1. ordered Ga₀.₇₅Al₀.₂₅As (space group #115): r2SCAN+D3(BJ) calculated min. direct gap 1.390 eV [measured: Ga0.75Al0.25As (alloy, F-43m): band gap = 1.81 eV (film, 300 K, direct, reflectivity)]
2. FePt (space group #221): PBE (remark: not the ground state) net magnetic moment μ 1.72 Bohr magnetons per atom [measured: FePt (L1_0, P4/mmm): saturation moment per atom = 1.7 μB (approximate value, magnetometry)]
3. K2ClBr (space group P4/mmm): B3LYP calculated min. direct gap 6.115 eV
4. Al₂Ti₅C₃ (space group #166), -1% biaxial strain in the (10-10) plane: PBEsol density of states within about 0.2 eV of the Fermi energy 0.330 states/eV per atom, ΔE vs. the undeformed cell 2.962 meV atom⁻¹, average of the two in-plane principal stresses (tension taken as positive) -3.746 GPa
5. AlAgRuNb (space group #216): PET-OMAD-S (machine-learned potential) (remark: without LO-TO splitting) maximum zone-center phonon frequency (no LO-TO splitting) 258 cm⁻¹
6. ordered W₀.₅Mo₀.₅O₃ (space group #11): PBE volume 14.5 Å³ per atom
7. VWS₄ (space group #187), +1% uniaxial strain along [1-100], other dimensions held: PBE net magnetic moment μ 0.13 Bohr magnetons per atom
8. SnPb₅S₄Se₂ (space group #1), +0.5% biaxial strain in the (001) plane: PBEsol ΔE vs. the undeformed cell 0.593 meV atom⁻¹, average of the two in-plane principal stresses (tension taken as positive) 0.715 GPa
9. cobalt chloride (CoCl₂), nanosheet: RPBE ionisation energy 6.12 eV
10. ordered In₀.₆Ga₀.₂Al₀.₂Sb (space group #1), Cm order with 42% unlike pairs: PET-OMat-S (machine-learned potential) volume 33.8 Å³ per atom
11. Ge₁₃Si (space group #160), -3% biaxial strain in the (10-10) plane: SevenNet-l3i5 (machine-learned potential) volume 22.7 Å³ per atom
12. PdMnGe (space group #189), no spin: PBE density of states within about 0.4 eV of the Fermi energy 1.613 states/eV per atom, energy relative to the FM-initialized state 1169 meV per Mn atom